Simulation summary

With detailed balance with unit sticking on optB88-vdW//rev-vdW-DF2, we obtain for SiO/Mo(321) (remark: the same calculation in rev-vdW-DF2 missed its lab check on binding energies) a log10 k_des (s⁻¹) at 200 °C of -28.7, a log10 k_des (s⁻¹) at 300 °C of -20.8 and a log10 k_des (s⁻¹) at 400 °C of -15.3.

Calculations on CH₃/Rh(111) with detailed balance with unit sticking on r²SCAN+rVV10//rev-vdW-DF2 (remark: the same calculation in rev-vdW-DF2 missed its lab check on binding energies; the slab's lower magnetic state isn't used) yield a log10 k_des (s⁻¹) at 200 °C of -5.7, a log10 k_des (s⁻¹) at 300 °C of -1.8 and a log10 k_des (s⁻¹) at 400 °C of 0.8.

Calculations on SiF₄/Ir(211) with detailed balance with unit sticking on rev-vdW-DF2 (remark: this method missed its lab check on binding energies) yield a log10 k_des (s⁻¹) at 200 °C of 12.7, a log10 k_des (s⁻¹) at 300 °C of 13.0 and a log10 k_des (s⁻¹) at 400 °C of 13.1.

Calculations on WCl₃/W(110) with detailed balance with unit sticking on RPBE//rev-vdW-DF2 (remark: the same calculation in rev-vdW-DF2 missed its lab check on binding energies; some starts fell apart, so it may be short-lived) yield a log10 k_des (s⁻¹) at 200 °C of -25.8, a log10 k_des (s⁻¹) at 300 °C of -18.1 and a log10 k_des (s⁻¹) at 400 °C of -12.8.

With detailed balance with unit sticking on r²SCAN+rVV10//rev-vdW-DF2, we obtain for CHCCCH/Ru(10-15) (remark: the same calculation in rev-vdW-DF2 missed its lab check on binding energies) a log10 k_des (s⁻¹) at 200 °C of -39.3, a log10 k_des (s⁻¹) at 300 °C of -29.3 and a log10 k_des (s⁻¹) at 400 °C of -22.2.

With detailed balance with unit sticking on rev-vdW-DF2, we obtain for Ru(CO)₅ adsorption on Ru/Si-terminated CsCl-type RuSi(110) (remark: this method missed its lab check on binding energies) a log10 k_des (s⁻¹) at 200 °C of -2.9, a log10 k_des (s⁻¹) at 300 °C of 0.8 and a log10 k_des (s⁻¹) at 400 °C of 3.3.

With detailed balance with unit sticking on optB88-vdW//rev-vdW-DF2, we obtain for CH₃C(CH₂)OH adsorbed on the Si-terminated CoSi₂(111) surface (remark: the same calculation in rev-vdW-DF2 missed its lab check on binding energies) a log10 k_des (s⁻¹) at 200 °C of 8.5, a log10 k_des (s⁻¹) at 300 °C of 9.8 and a log10 k_des (s⁻¹) at 400 °C of 10.8.

With detailed balance with unit sticking on r²SCAN+rVV10//rev-vdW-DF2, we obtain for Rh(Me-amd)(CO)2 adsorbed on Si-terminated MnP-type RhSi(011) (axes b < a < c) (Me-amd: N,N'-dimethylacetamidinate) (remark: the same calculation in rev-vdW-DF2 missed its lab check on binding energies; some starts fell apart, so it may be short-lived) a log10 k_des (s⁻¹) at 200 °C of -21.9, a log10 k_des (s⁻¹) at 300 °C of -14.6 and a log10 k_des (s⁻¹) at 400 °C of -9.5.

With detailed balance with unit sticking on optB88-vdW//rev-vdW-DF2, we obtain for MoF4 adsorbed on Si-terminated tetragonal MoSi2(112) (remark: the same calculation in rev-vdW-DF2 missed its lab check on binding energies; some starts fell apart, so it may be short-lived) a log10 k_des (s⁻¹) at 200 °C of -12.7, a log10 k_des (s⁻¹) at 300 °C of -7.3 and a log10 k_des (s⁻¹) at 400 °C of -3.5.

Calculations on AlCl₃ on the Al/Ni-terminated (110) surface of NiAl with detailed balance with unit sticking on RPBE//rev-vdW-DF2 (remark: the same calculation in rev-vdW-DF2 missed its lab check on binding energies) yield a log10 k_des (s⁻¹) at 200 °C of 8.7, a log10 k_des (s⁻¹) at 300 °C of 10.0 and a log10 k_des (s⁻¹) at 400 °C of 10.9.

With detailed balance with unit sticking on optB88-vdW//rev-vdW-DF2, we obtain for CH3CH(CH3)OH adsorbed on Al-terminated γ-TiAl(110) (remark: the same calculation in rev-vdW-DF2 missed its lab check on binding energies) a log10 k_des (s⁻¹) at 200 °C of 7.6, a log10 k_des (s⁻¹) at 300 °C of 9.1 and a log10 k_des (s⁻¹) at 400 °C of 10.1.

With detailed balance with unit sticking on r²SCAN+rVV10//rev-vdW-DF2, we obtain for C₂H₄ adsorbed on the Al-terminated Al₃Ti(110) surface (remark: the same calculation in rev-vdW-DF2 missed its lab check on binding energies) a log10 k_des (s⁻¹) at 200 °C of 11.6, a log10 k_des (s⁻¹) at 300 °C of 12.5 and a log10 k_des (s⁻¹) at 400 °C of 13.1.

Calculations on cyclo[CH(CH3)CH2CH2CH2CH2] adsorbed on Pt(111) with detailed balance with unit sticking on optB88-vdW//rev-vdW-DF2 (remark: the same calculation in rev-vdW-DF2 missed its lab check on binding energies) yield a log10 k_des (s⁻¹) at 200 °C of 7.2, a log10 k_des (s⁻¹) at 300 °C of 8.8 and a log10 k_des (s⁻¹) at 400 °C of 10.0.

Calculations on Al(CH3CH(CH2)CH3)2(hfac) adsorbed on Al-terminated θ-CuAl2(001) (hfac: hexafluoroacetylacetonate) with detailed balance with unit sticking on optB88-vdW//rev-vdW-DF2 (remark: the same calculation in rev-vdW-DF2 missed its lab check on binding energies) yield a log10 k_des (s⁻¹) at 200 °C of -11.2, a log10 k_des (s⁻¹) at 300 °C of -5.6 and a log10 k_des (s⁻¹) at 400 °C of -1.8.

Calculations on CH3Br adsorbed on N-terminated ε-TaN(10-11) with detailed balance with unit sticking on RPBE//rev-vdW-DF2 (remark: the same calculation in rev-vdW-DF2 missed its lab check on binding energies) yield a log10 k_des (s⁻¹) at 200 °C of 9.6, a log10 k_des (s⁻¹) at 300 °C of 10.5 and a log10 k_des (s⁻¹) at 400 °C of 11.1.

Calculations on HN(CH₃)₂ adsorbed on the Si-terminated Mo₃Si(110) surface with detailed balance with unit sticking on optB88-vdW//rev-vdW-DF2 (remark: the same calculation in rev-vdW-DF2 missed its lab check on binding energies) yield a log10 k_des (s⁻¹) at 200 °C of 5.0, a log10 k_des (s⁻¹) at 300 °C of 7.1 and a log10 k_des (s⁻¹) at 400 °C of 8.5.

Calculations on SiCl₃N(C(CH₃)(NCH(CH₃)₂))(CH(CH₃)₂) on a CoSi(100) surface with Co and Si atoms in its terminating layer with detailed balance with unit sticking on optB88-vdW//rev-vdW-DF2 (remark: the same calculation in rev-vdW-DF2 missed its lab check on binding energies; a lower, chelated state may have been missed) yield a log10 k_des (s⁻¹) at 200 °C of 7.5, a log10 k_des (s⁻¹) at 300 °C of 9.4 and a log10 k_des (s⁻¹) at 400 °C of 10.7.

Calculations on atomic F adsorbed on Al-terminated Al3Ta(110) with detailed balance with unit sticking on optB88-vdW//rev-vdW-DF2 (remark: the same calculation in rev-vdW-DF2 missed its lab check on binding energies) yield a log10 k_des (s⁻¹) at 200 °C of -44.4, a log10 k_des (s⁻¹) at 300 °C of -34.1 and a log10 k_des (s⁻¹) at 400 °C of -26.9.

With detailed balance with unit sticking on RPBE//rev-vdW-DF2, we obtain for CH3NH2 adsorbed on Si-terminated tetragonal WSi2(112) (remark: the same calculation in rev-vdW-DF2 missed its lab check on binding energies) a log10 k_des (s⁻¹) at 200 °C of 9.7, a log10 k_des (s⁻¹) at 300 °C of 10.9 and a log10 k_des (s⁻¹) at 400 °C of 11.7.

Calculations on adsorbed cyclo[C(CHCH₃)CHCHCHCH] on the Al-terminated RuAl(100) surface with detailed balance with unit sticking on r²SCAN+rVV10//rev-vdW-DF2 (remark: the same calculation in rev-vdW-DF2 missed its lab check on binding energies) yield a log10 k_des (s⁻¹) at 200 °C of -9.1, a log10 k_des (s⁻¹) at 300 °C of -4.3 and a log10 k_des (s⁻¹) at 400 °C of -0.9.

Calculations on AlH₂(N(CH₃)₂)* on mixed Al/Sc-terminated Al₃Sc(111) with detailed balance with unit sticking on r²SCAN+rVV10//rev-vdW-DF2 (remark: the same calculation in rev-vdW-DF2 missed its lab check on binding energies) yield a log10 k_des (s⁻¹) at 200 °C of -4.5, a log10 k_des (s⁻¹) at 300 °C of -0.7 and a log10 k_des (s⁻¹) at 400 °C of 2.0.

With detailed balance with unit sticking on optB88-vdW//rev-vdW-DF2, we obtain for NbF₅ adsorbed on the Si-terminated NbSi₂(10-12) surface (remark: the same calculation in rev-vdW-DF2 missed its lab check on binding energies) a log10 k_des (s⁻¹) at 200 °C of 9.8, a log10 k_des (s⁻¹) at 300 °C of 11.1 and a log10 k_des (s⁻¹) at 400 °C of 12.0.

Calculations on CH3Br adsorbed on Si-terminated C49-TiSi2(021) (axes a < c < b) with detailed balance with unit sticking on optB88-vdW//rev-vdW-DF2 (remark: the same calculation in rev-vdW-DF2 missed its lab check on binding energies) yield a log10 k_des (s⁻¹) at 200 °C of 11.4, a log10 k_des (s⁻¹) at 300 °C of 12.0 and a log10 k_des (s⁻¹) at 400 °C of 12.4.

Calculations on N₂ on the N/Ti-terminated (100) surface of TiN with detailed balance with unit sticking on r²SCAN+rVV10//rev-vdW-DF2 (remark: the same calculation in rev-vdW-DF2 missed its lab check on binding energies) yield a log10 k_des (s⁻¹) at 200 °C of 9.7, a log10 k_des (s⁻¹) at 300 °C of 10.6 and a log10 k_des (s⁻¹) at 400 °C of 11.1.

Calculations on CH₃NCH₂* on ScSi(010) (Sc/Si termination, cell with c < a < b) with detailed balance with unit sticking on optB88-vdW//rev-vdW-DF2 (remark: the same calculation in rev-vdW-DF2 missed its lab check on binding energies; the program warned about an electronic state) yield a log10 k_des (s⁻¹) at 200 °C of -2.3, a log10 k_des (s⁻¹) at 300 °C of 1.0 and a log10 k_des (s⁻¹) at 400 °C of 3.3.

With detailed balance with unit sticking on RPBE//rev-vdW-DF2, we obtain for AlH2Cl adsorbed on Al/Rh-terminated RhAl(110) (remark: the same calculation in rev-vdW-DF2 missed its lab check on binding energies) a log10 k_des (s⁻¹) at 200 °C of -11.0, a log10 k_des (s⁻¹) at 300 °C of -6.4 and a log10 k_des (s⁻¹) at 400 °C of -3.1.

With detailed balance with unit sticking on rev-vdW-DF2, we obtain for CH₃I/Cu(111) (remark: this method missed its lab check on binding energies) a log10 k_des (s⁻¹) at 200 °C of 9.1, a log10 k_des (s⁻¹) at 300 °C of 10.0 and a log10 k_des (s⁻¹) at 400 °C of 10.6.

Calculations on CH₃NCH₂ on the Si-terminated PtSi(011) surface (axes b < a < c) with detailed balance with unit sticking on r²SCAN+rVV10//rev-vdW-DF2 (remark: the same calculation in rev-vdW-DF2 missed its lab check on binding energies) yield a log10 k_des (s⁻¹) at 200 °C of -6.1, a log10 k_des (s⁻¹) at 300 °C of -2.0 and a log10 k_des (s⁻¹) at 400 °C of 0.8.

With detailed balance with unit sticking on r²SCAN+rVV10//rev-vdW-DF2, we obtain for SiO on Ni-terminated delta-Ni₂Si(100) (axes b < a < c) (remark: the same calculation in rev-vdW-DF2 missed its lab check on binding energies) a log10 k_des (s⁻¹) at 200 °C of -14.0, a log10 k_des (s⁻¹) at 300 °C of -8.7 and a log10 k_des (s⁻¹) at 400 °C of -5.0.

Calculations on AlH3 adsorbed on Al/Co-terminated CoAl(110) with detailed balance with unit sticking on optB88-vdW//rev-vdW-DF2 (remark: the same calculation in rev-vdW-DF2 missed its lab check on binding energies) yield a log10 k_des (s⁻¹) at 200 °C of -20.0, a log10 k_des (s⁻¹) at 300 °C of -13.8 and a log10 k_des (s⁻¹) at 400 °C of -9.5.

Calculations on SiHF₃ on the Si-terminated IrSi(011) surface (axes b < a < c) with detailed balance with unit sticking on optB88-vdW//rev-vdW-DF2 (remark: the same calculation in rev-vdW-DF2 missed its lab check on binding energies) yield a log10 k_des (s⁻¹) at 200 °C of 12.3, a log10 k_des (s⁻¹) at 300 °C of 12.7 and a log10 k_des (s⁻¹) at 400 °C of 12.9.

With detailed balance with unit sticking on optB88-vdW//rev-vdW-DF2, we obtain for CH3Cl adsorbed on Si-terminated Mo5Si3(110) (remark: the same calculation in rev-vdW-DF2 missed its lab check on binding energies) a log10 k_des (s⁻¹) at 200 °C of 11.5, a log10 k_des (s⁻¹) at 300 °C of 12.1 and a log10 k_des (s⁻¹) at 400 °C of 12.6.